{"formula": "interface between crystalline MoOs and a-HfO2", "xc": "r2SCAN meta-GGA", "remark": "a learned potential made the glass; this method failed its lab check", "Φ_m,eff [eV]": 4.253}
{"formula": "interface between crystalline HfN and a-ZrO2", "xc": "r2SCAN meta-GGA", "remark": "a learned potential made the glass; this method failed its lab check", "Φ_m,eff [eV]": 3.475}
{"formula": "interface between crystalline TaC and a-Al2O3", "xc": "r2SCAN meta-GGA", "remark": "a learned potential made the glass; this method failed its lab check", "Φ_m,eff [eV]": 3.900}
{"formula": "interface between crystalline Al3Tc and a-ZrO2, interfacial oxygen 2 nm⁻²", "xc": "r2SCAN meta-GGA", "remark": "a learned potential made the glass; this method failed its lab check", "Φ_m,eff [eV]": 3.738}
{"formula": "interface between crystalline Os3Re and a-ZrO2, interfacial oxygen 4.5 nm⁻²", "xc": "r2SCAN meta-GGA", "remark": "a learned potential made the glass; this method failed its lab check", "Φ_m,eff [eV]": 4.938}
{"formula": "interface between crystalline Ti3NbC4 and a-Al2O3", "xc": "r2SCAN meta-GGA", "remark": "a learned potential made the glass; this method failed its lab check", "Φ_m,eff [eV]": 4.622}
{"formula": "interface between largely disordered OsZr and a-HfO2, interfacial oxygen 2 nm⁻²", "xc": "r2SCAN meta-GGA", "remark": "a learned potential made the glass; this method failed its lab check", "Φ_m,eff [eV]": 3.919}
{"formula": "interface between Nb3Mg and a-HfO2", "xc": "r2SCAN meta-GGA", "remark": "a learned potential made the glass; this method failed a lab check: effective work function on HfO₂", "Φ_m,eff [eV]": 3.391}
{"formula": "interface between Al3Zr and a-HfSiO4", "xc": "r2SCAN meta-GGA", "remark": "a learned potential made the glass; this method failed a lab check: effective work function on HfO₂", "Φ_m,eff [eV]": 3.847}
{"formula": "interface between Al3Pt and a-Al2O3", "xc": "r2SCAN meta-GGA", "remark": "a learned potential made the glass; this method failed a lab check: effective work function on HfO₂", "Φ_m,eff [eV]": 3.683}
{"formula": "interface between crystalline Zr3HfN4 and a-ZrO2, interfacial oxygen 7 nm⁻²", "xc": "r2SCAN meta-GGA", "remark": "a learned potential made the glass; this method failed its lab check", "Φ_m,eff [eV]": 4.158}
{"formula": "interface between largely disordered Sr3Cr and a-ZrO2, interfacial oxygen 2 nm⁻²", "xc": "r2SCAN meta-GGA", "remark": "a learned potential made the glass; this method failed its lab check", "Φ_m,eff [eV]": 3.373}
{"formula": "crystalline HfZr on amorphous HfO2 with 2 O/nm² between them", "xc": "r2SCAN meta-GGA", "remark": "a learned potential made the glass; this method failed its lab check", "Φ_m,eff [eV]": 3.510}
{"formula": "interface between largely disordered HfPt and a-HfSiO4, interfacial oxygen 2 nm⁻²", "xc": "r2SCAN meta-GGA", "remark": "a learned potential made the glass; this method failed its lab check", "Φ_m,eff [eV]": 4.026}
{"formula": "interface between NbNi and a-SiO2", "xc": "r2SCAN meta-GGA", "remark": "a learned potential made the glass", "Φ_m,eff [eV]": 4.104, "metal work function after separation from the dielectric [eV]": 4.204}
{"formula": "crystalline NbTa on amorphous HfSiO4 with 4.5 O/nm² between them", "xc": "r2SCAN meta-GGA", "remark": "a learned potential made the glass; this method failed its lab check", "Φ_m,eff [eV]": 4.249}
{"formula": "interface between crystalline Cd and a-Al2O3", "xc": "r2SCAN meta-GGA", "remark": "a learned potential made the glass; this method failed its lab check", "Φ_m,eff [eV]": 4.047}
{"formula": "crystalline TiC on amorphous Al2O3 with 2 O/nm² between them", "xc": "r2SCAN meta-GGA", "remark": "a learned potential made the glass; this method failed its lab check", "Φ_m,eff [eV]": 3.562}
{"formula": "interface between AuNi and a-HfO2", "xc": "r2SCAN meta-GGA", "remark": "a learned potential made the glass; this method failed a lab check: effective work function on HfO₂", "Φ_m,eff [eV]": 4.607}
{"formula": "interface between crystalline VN and a-ZrO2, interfacial oxygen 2 nm⁻²", "xc": "r2SCAN meta-GGA", "remark": "a learned potential made the glass; this method failed its lab check", "Φ_m,eff [eV]": 4.345}
{"formula": "interface between crystalline Ta3AlN4 and a-ZrO2, interfacial oxygen 7 nm⁻²", "xc": "r2SCAN meta-GGA", "remark": "a learned potential made the glass; this method failed its lab check", "Φ_m,eff [eV]": 4.176}
{"formula": "crystalline Ir3Ni on amorphous Al2O3 with 4.5 O/nm² between them", "xc": "r2SCAN meta-GGA", "remark": "a learned potential made the glass; this method failed its lab check", "Φ_m,eff [eV]": 5.813}
{"formula": "interface between Lu3W and a-HfO2", "xc": "r2SCAN meta-GGA", "remark": "a learned potential made the glass; this method failed a lab check: effective work function on HfO₂", "Φ_m,eff [eV]": 3.322}
{"formula": "interface between crystalline TaTiN2 and a-HfSiO4", "xc": "r2SCAN meta-GGA", "remark": "a learned potential made the glass; this method failed its lab check", "Φ_m,eff [eV]": 5.323}
{"formula": "IrPt on amorphous HfO2", "xc": "r2SCAN meta-GGA", "remark": "a learned potential made the glass; this method failed a lab check: effective work function on HfO₂", "Φ_m,eff [eV]": 5.086}
{"formula": "interface between Ti3Be and a-SiO2", "xc": "r2SCAN meta-GGA", "remark": "a learned potential made the glass", "Φ_m,eff [eV]": 3.663, "metal work function after separation from the dielectric [eV]": 3.463, "unrelaxed work of separation [J/m^2]": 3.306}
{"formula": "interface between crystalline TaAlC2 and a-ZrO2, interfacial oxygen 2 nm⁻²", "xc": "r2SCAN meta-GGA", "remark": "a learned potential made the glass; this method failed its lab check", "Φ_m,eff [eV]": 3.558}
{"formula": "interface between Pd3Tl and a-Al2O3", "xc": "r2SCAN meta-GGA", "remark": "a learned potential made the glass; this method failed a lab check: effective work function on HfO₂", "Φ_m,eff [eV]": 4.488}
{"formula": "interface between crystalline WZr and a-Al2O3, interfacial oxygen 4.5 nm⁻²", "xc": "r2SCAN meta-GGA", "remark": "a learned potential made the glass; this method failed its lab check", "Φ_m,eff [eV]": 3.911}
{"formula": "interface between crystalline HfC and a-HfSiO4, interfacial oxygen 7 nm⁻²", "xc": "r2SCAN meta-GGA", "remark": "a learned potential made the glass; this method failed its lab check", "Φ_m,eff [eV]": 4.047}
{"formula": "interface between crystalline Mo3AlN4 and a-ZrO2, interfacial oxygen 4.5 nm⁻²", "xc": "r2SCAN meta-GGA", "remark": "a learned potential made the glass; this method failed its lab check", "Φ_m,eff [eV]": 4.698}
{"formula": "interface between Mo3Y and a-ZrO2", "xc": "r2SCAN meta-GGA", "remark": "a learned potential made the glass; this method failed a lab check: effective work function on HfO₂", "Φ_m,eff [eV]": 3.574}